1. (CH3)2NNH2* → N(CH3)2* + NH2* on PF3-precovered Rh(111) (3.0 PF3/nm²), 1.01 nm² surface supercell: harmonic transition-state theory on RPBE//rev-vdW-DF2 (remark: the layer rearranges into a higher form than its reference, and a lower one may exist; any barrier to entering the layer is left out; may be too fast, as any rise to the separated fragments isn't counted) log10(sr) at 300 °C, with sr the reactive sticking coefficient without blocking by the layer -7.6
2. the reaction Si2Cl6* → SiCl2SiCl3* + Cl* on Si-terminated CoSi2(111) precovered with 5.4 Co per nm², 1.12 nm² cell: harmonic transition-state theory on RPBE//rev-vdW-DF2 (remark: the saddle is mainly another motion than the bond's breaking; may be too fast, as any rise to the separated fragments isn't counted) log10 γ at 300 °C, γ = reaction probability per gas-surface collision -10.7
3. the reaction RuO4* → RuO3* + O* on Ru(10-15) precovered with 8.9 CO per nm², 1.35 nm² cell: harmonic transition-state theory on rev-vdW-DF2 (remark: this method missed its lab check on clean surfaces' barriers; the barrier may be too high, as the path starts above the reactants' lowest state; the layer rearranges into a higher form than its reference, and a lower one may exist; the search may have missed a lower arrangement of the layer; the saddle is mainly another motion than the bond's breaking; may be too fast, as any rise to the separated fragments isn't counted) log10(sr) at 300 °C, with sr the reactive sticking coefficient without blocking by the layer 0.0
4. reaction Mo(C6H6)2* → Mo(cyclo[CCHCHCHCHCH])(C6H6)* + H* on Mo(321) precovered with 10.8 H per nm², 1.67 nm² surface supercell: harmonic transition-state theory on optB88-vdW//rev-vdW-DF2 (remark: the same calculation in rev-vdW-DF2 missed its lab check on clean surfaces' barriers; may be too fast, as any rise to the separated fragments isn't counted) log10(sr) at 300 °C, with sr the reactive sticking coefficient without blocking by the layer 0.0
5. reaction Ni(iPr-dad)2* → Ni(iPr-dad)* + iPr-dad* on Ni/Si-terminated NiSi(111) precovered with 0.6 iPr-dad per nm², 1.54 nm² cell, iPr-dad: 1,4-diisopropyl-1,4-diazabutadiene: harmonic transition-state theory on optB88-vdW//rev-vdW-DF2 (remark: the same calculation in rev-vdW-DF2 missed its lab check on clean surfaces' barriers; the layer rearranges into a higher form than its reference, and a lower one may exist; any barrier to entering the layer is left out; DFT didn't follow the whole path; may be too fast, as any rise to the separated fragments isn't counted) log10(sr) at 300 °C, with sr the reactive sticking coefficient without blocking by the layer -0.3
6. elementary step SiHCl3* → SiHCl2* + Cl* on Mo3Si(110) (Si termination) with PF3 pre-adsorbed at 3.7 per nm², 1.35 nm² surface supercell: harmonic transition-state theory on RPBE//rev-vdW-DF2 (remark: a lower path, on which other bonds change too, may exist; any barrier to entering the layer is left out) log10(sr) at 300 °C, with sr the reactive sticking coefficient without blocking by the layer -18.0
7. elementary step TaI5* → TaI4* + I* on TaSi2(10-12) (Si termination) with N(CH3)2 pre-adsorbed at 3.9 per nm², 1.53 nm² surface supercell: harmonic transition-state theory on r²SCAN+rVV10//rev-vdW-DF2 (remark: the same calculation in rev-vdW-DF2 missed its lab check on clean surfaces' barriers; the surface itself rearranges; may be too fast, as any rise to the separated fragments isn't counted) log10(sr) at 300 °C, with sr the reactive sticking coefficient without blocking by the layer -0.1
8. surface reaction CH3OH(ads) → CH3O(ads) + H(ads) on Ir(111) precovered with 1.9 ethylcyclopentadienyl groups per nm², 1.61 nm² surface supercell: harmonic transition-state theory on RPBE//rev-vdW-DF2 (remark: any barrier to entering the layer is left out) log10(sr) at 300 °C, with sr the reactive sticking coefficient without blocking by the layer -13.2
9. the reaction MoF6* → MoF5* + F* on Si-terminated tetragonal MoSi2(112) precovered with 4.8 I per nm², 1.24 nm² cell: harmonic transition-state theory on optB88-vdW//rev-vdW-DF2 (remark: the same calculation in rev-vdW-DF2 missed its lab check on clean surfaces' barriers; the surface itself rearranges; the layer rearranges into a higher form than its reference, and a lower one may exist; any barrier to entering the layer is left out; may be too fast, as any rise to the separated fragments isn't counted) log10(sr) at 300 °C, with sr the reactive sticking coefficient without blocking by the layer 0.0
10. Al(iPr-amd)(CH3)2* dissociation on Al/Ni-terminated NiAl(110) (forming Al(CH3)2* + iPr-amd*), iPr-amd: N,N'-diisopropylacetamidinate: harmonic transition-state theory on optB88-vdW//rev-vdW-DF2 (remark: the same calculation in rev-vdW-DF2 missed its lab check on barriers) log10 γ at 300 °C, γ = reaction probability per gas-surface collision -0.6
11. reaction Co(iPr-amd)2* → Co(CH3CH(CH2)NC(CH3)NCH(CH3)CH3)(iPr-amd)* + H* on Co/Si-terminated CoSi(100) precovered with 2.6 CH3 per nm², 1.56 nm² cell, iPr-amd: N,N'-diisopropylacetamidinate: harmonic transition-state theory on rev-vdW-DF2 (remark: this method missed its lab check on clean surfaces' barriers; may be too fast, as any rise to the separated fragments isn't counted) log10(sr) at 300 °C, with sr the reactive sticking coefficient without blocking by the layer 0.0
12. AlH(CH3)2* → Al(CH3)2* + H* on Br-precovered, Al-terminated Al3Ta(110) (7.2 Br/nm²), 1.4 nm² surface supercell: harmonic transition-state theory on rev-vdW-DF2 (remark: this method missed its lab check on clean surfaces' barriers; the layer has a lower arrangement that the search missed; the barrier may be too high, as the path starts above the reactants' lowest state; the saddle has no imaginary mode on a rigid slab; the surface itself rearranges; counts from the reactant's rearranged layer; the top may be too high, as its layer is in a higher form than the reactant's; may include a further rebuilding of the surface; any barrier to entering the layer is left out) log10(sr) at 300 °C, with sr the reactive sticking coefficient without blocking by the layer -5.8